DFT results

Task: estimate the DFT (r2SCAN) result for TaPd₇ (Fm-3m).
Answer: calculated density 12.71 g cm⁻³, average nearest-neighbour interatomic distance 2.776 Å, cell parameter a 7.852 Å and avg. NN distance at the Pd site (12 neighbors) 2.776 Å

Q: What does DFT (PBEsol) give for Sr₅La (P4/mmm)?
A: The calculated density is 3.320 g cm⁻³, the average nearest-neighbour interatomic distance is 3.981 Å, the cell parameter a is 4.055 Å, the length of lattice vector c is 17.55 Å and the avg. NN distance at the La site (8 neighbors) is 3.907 Å.

Task: estimate the DFT (r2SCAN) result for YS₂ (P4₂/mnm).
Answer: calculated density 3.085 g cm⁻³, average nearest-neighbour interatomic distance 2.693 Å, cell parameter a 6.367 Å, length of lattice vector c 4.064 Å and avg. NN distance at the S site (3 neighbors) 2.711 Å
Experimentally, YS2 (phase not stated) has a density of 4.35 g/cm³ (x-ray).

Q: What does DFT (PBEsol) give for Li₈Sn (I4/mmm)?
A: The calculated density is 1.689 g cm⁻³, the average nearest-neighbour interatomic distance is 2.763 Å, the cell parameter a is 8.641 Å, the length of lattice vector c is 4.589 Å and the avg. NN distance at the Sn site (12 neighbors) is 2.928 Å.

Q: What does DFT (r2SCAN) give for Cu₂SiS₄ (I-42m)?
A: The calculated density is 3.553 g cm⁻³, the average nearest-neighbour interatomic distance is 2.167 Å, the cell parameter a is 5.157 Å, the length of lattice vector c is 9.962 Å and the avg. NN distance at the S site (3 neighbors) is 2.213 Å.

Q: What does HSE06+D3 give for CS₂ (R-3m)?
A: The calculated density is 1.397 g cm⁻³, the average nearest-neighbour interatomic distance is 1.541 Å, the cell parameter a is 6.783 Å, the length of lattice vector c is 6.813 Å and the mean radius of the first coordination shell around the sulfur site is 1.541 Å.
Measurements on CS2 (Cmce) find a density of 1.554 g/cm³.

Q: What does DFT (r2SCAN) give for Zn₆NAsBi₂ (Fm-3m)?
A: The calculated density is 7.886 g cm⁻³, the average nearest-neighbour interatomic distance is 2.332 Å, the cell parameter a is 9.115 Å and the mean radius of the first coordination shell around the zinc site is 2.051 Å.

Task: estimate the DFT (r2SCAN) result for W₂S (C2/m).
Answer: calculated density 13.07 g cm⁻³, average nearest-neighbour interatomic distance 2.470 Å, cell parameter a 13.59 Å, cell parameter along the b axis 3.165 Å, length of lattice vector c 9.602 Å and β (conventional cell) 100.4 deg

Q: What does DFT (r2SCAN) give for Ti₅Al₄ (P6₃/mcm)?
A: The calculated density is 3.955 g cm⁻³, the average nearest-neighbour interatomic distance is 2.651 Å, the cell parameter a is 7.870 Å, the length of lattice vector c is 5.436 Å and the mean radius of the first coordination shell around the titanium site is 2.877 Å.

Q: What does DFT (r2SCAN) give for InSnO3 (P-31m)?
A: The calculated density is 5.433 g cm⁻³, the average nearest-neighbour interatomic distance is 2.021 Å, the cell parameter a is 5.490 Å, the length of lattice vector c is 6.592 Å and the avg. NN distance at the Sn site (3 neighbors) is 1.985 Å.

Task: estimate the hybrid DFT (HSE06) result for Na2TlPTe4 (I-42m).
Answer: calculated density 4.654 g cm⁻³, average nearest-neighbour interatomic distance 2.753 Å, cell parameter a 8.105 Å, length of lattice vector c 8.601 Å and mean radius of the first coordination shell around the tellurium site 2.452 Å

Task: estimate the hybrid DFT (HSE06) result for Rb2AgCrI6 (P-3m1).
Answer: calculated density 4.324 g cm⁻³, average nearest-neighbour interatomic distance 3.008 Å, cell parameter a 8.128 Å, length of lattice vector c 7.331 Å and avg. NN distance at the Ag site (6 neighbors) 3.044 Å